DFT results

Q: What does r2SCAN + Boltzmann transport with a constant mean free path give for CaAu2 (Imma) (r2SCAN structure, axes a < b < c) (remark: this method missed its lab check)?
A: The ordinary Hall coefficient R0 at 295 K in a weak field parallel to a (negative for electron-like carriers) is -5.63 ×10⁻¹⁰ m³/C, the ordinary Hall coefficient for B ∥ b and ωcτ ≪ 1 at 295 K (RH < 0 for electrons) is -2.34 ×10⁻¹⁰ m³/C, the 295 K low-field ordinary Hall coefficient (B along c, electrons negative, holes positive) is -3.51 ×10⁻¹⁰ m³/C and the direction-averaged ordinary low-field Hall coefficient RH at 295 K (negative for electrons) is -3.83 ×10⁻¹⁰ m³/C.

Q: What does r2SCAN + Boltzmann transport with electron-phonon scattering give for hafnium indium carbide MAX phase (P6₃/mmc, no. 194) (remark: this method missed its lab check on Hall coefficients for a constant mean free path; so anisotropic that a polycrystal's value can lie far from the mean)?
A: The ordinary Hall coefficient R0 at 295 K in a weak field parallel to a (negative for electron-like carriers) is -1.33 ×10⁻¹⁰ m³/C, the 295 K low-field ordinary Hall coefficient (B along c, electrons negative, holes positive) is 1.95 ×10⁻¹⁰ m³/C, the direction-averaged ordinary low-field Hall coefficient RH at 295 K (negative for electrons) is -0.238 ×10⁻¹⁰ m³/C and the lattice-scattering-limited Hall mobility at 295 K based on averages over directions is 1.9 cm2/V·s.